optB88-vdW//PBE0-D3(BJ) predicts that the gas-phase reaction Zn(iPr-amd)(C2H5) → ZnH(iPr-amd) + C2H4 (iPr-amd: N,N'-diisopropylacetamidinate) (remark: not checked against measurements) has a ΔrH(298 K) of 93.2 kJ/mol.
ωB97M-V//PBE0-D3(BJ) gives the gas-phase reaction Al(CH3CH(CH2)CH3)2(MeCp) → Al(CH3CH(CH2)CH3)(MeCp) + CH3CH(CH2)CH3 (remark: not checked against measurements) a ΔrH(298 K) of 320.6 kJ/mol.
ωB97M-V//PBE0-D3(BJ) gives the gas-phase reaction MoH6 + NH3 → MoH5(NH2) + H2 (remark: not checked against measurements) a ΔH_rxn at 298 K of -87.0 kJ/mol, a G(products) − G(reactants) at 298 K and 1 bar of -81 kJ/mol, a G(products) − G(reactants) at 500 K and 1 bar of -78 kJ/mol and a G(products) − G(reactants) at 700 K and 1 bar of -77 kJ/mol.
r²SCAN-D4//ωB97X-D3(BJ) predicts that the gas-phase reaction HfCl4 + cyclo[OSiH2OSiH2OSiH2OSiH2] → Hf(OSiH2OSiH2OSiH2OSiH2Cl)Cl3 (second reactant: a molecular model of a siloxane ring of four Si; surface modeled: silica) (remark: not checked against measurements; the new group bends back onto the metal, which a surface may not allow) has a ΔrH(298 K) of -18.7 kJ/mol.
CCSD(T)//PBE0-D3(BJ) gives the gas-phase reaction SiF3(NiPr2) → SiHF3 + iPrN=CMe2 (remark: not checked against measurements) a ΔH_rxn at 298 K of 140.6 kJ/mol.
CCSD(T)//PBE0-D3(BJ) gives the gas-phase reaction Cu(acac) + H2O → Cu(OH) + Hacac (acac: acetylacetonato) (remark: not checked against measurements; a large T1 diagnostic) a ΔH_rxn at 298 K of 130.8 kJ/mol.
PBE0-D3(BJ) gives the gas-phase reaction Ga(NiPr2)3 → GaH(NiPr2)2 + iPrN=CMe2 (remark: not checked against measurements) a ΔH_rxn at 298 K of 86.1 kJ/mol and a reaction entropy at a temperature of 298 K and a pressure of 1 bar of 227 J/(mol K).
PBE0-D3(BJ)//ωB97X-D3(BJ) gives Ru(CH2CHCHCH2)(CO)2 + Si2H6 → Ru(CH2CHCHCH2)(SiH3)2(CO)2 (gas phase, oxidative addition) (remark: the same calculation in ωB97M-V missed its lab check on transition metals' reaction enthalpies; the bond is only partly broken in the product) a ΔrH(298 K) of -140.5 kJ/mol.
ωB97M-V//ωB97X-D3(BJ) gives the gas-phase addition pathway from WOCl4 + N2H4 to W(NH2NH)(OH)Cl4 (remark: not checked against measurements) a ΔrH(298 K) of -35.3 kJ/mol, a Gibbs free energy of reaction at 100 °C and 1 bar of 29.2 kJ/mol, a Gibbs free energy of reaction at 200 °C and 1 bar of 46.1 kJ/mol, a Gibbs free energy of reaction at 300 °C and 1 bar of 62.8 kJ/mol and a Gibbs free energy of reaction at 400 °C and 1 bar of 79.1 kJ/mol.
ωB97M-V//PBE0-D3(BJ) predicts that the gas-phase reaction Ga(nPr)3 → GaH(nPr)2 + propene (remark: not checked against measurements) has a ΔH_rxn at 298 K of 104.2 kJ/mol, a G(products) − G(reactants) at 298 K and 1 bar of 47 kJ/mol, a G(products) − G(reactants) at 500 K and 1 bar of 7 kJ/mol and a G(products) − G(reactants) at 700 K and 1 bar of -34 kJ/mol.
ωB97M-V//PBE0-D3(BJ) predicts that the gas-phase reaction Al(N(CH3)2)(CH3)2 → Al(CH3) + N(CH3)3 (remark: not checked against measurements) has a ΔrH(298 K) of 254.4 kJ/mol.
CCSD(T)//ωB97X-D3(BJ) gives the gas-phase reaction CH3CH2SH + cyclo[OSiH2OSiH2OSiH2] → CH3CH2SSiH2OSiH2OSiH2OH (second reactant: a molecular model of a siloxane ring of three Si; surface modeled: silica) (remark: not checked against measurements) a ΔrH(298 K) of 26.3 kJ/mol.